First-principles data

[LDA] InBP2 (R3m), S substituting for P (4-fold site), 1 in 14: DOS near EF (about ±0.4 eV) = 0.194 states/eV per atom
[GGA-PBEsol] VWS4, sheet: DOS near EF (about ±0.4 eV) = 0.471 states/eV per atom
[GGA-PBEsol] FeCo (P2_1/m, #11): DOS near EF (about ±0.4 eV) = 0.955 states/eV per atom, electron spin polarization in an energy window around EF = -54.01 %, largest atomic spin magnetic moment = 2.545 μB; vs experiment: FeCo (Pm-3m): ordered moment 2.9 μB (for Fe, ordered alloy, neutron diffraction and magnetometer)
[LDA] CoNi3Ge2Si2 (Pm): DOS near EF (about ±0.4 eV) = 0.338 states/eV per atom
[optB88-vdW] ZrSeTe (P3m1, #156): DOS near EF (about ±0.4 eV) = 0.263 states/eV per atom
[TPSS] VNb4C2N3 (P-6m2, #187), Ti substituting for vanadium, 1-in-4 replacement: DOS near EF (about ±0.4 eV) = 0.489 states/eV per atom, net spin magnetic moment per cell = 0.041 μB, largest atomic spin magnetic moment = 0.008 μB
[r2SCAN+rVV10] Mo3TiS4Se4 (Pmm2, #25), neutral Mo vacancy (site 1 of 3), 24-atom simulation cell: DOS near EF (about ±0.4 eV) = 0.140 states/eV per atom
[GGA-PBEsol] AlRuTi2 (P4/mmm, #123), Ga substituting for Al, 25% Ga-doped (remark: doubtful: the average over energy may be far from the value at the Fermi level itself, and can even change the other way): DOS near EF (about ±0.4 eV) = 0.819 states/eV per atom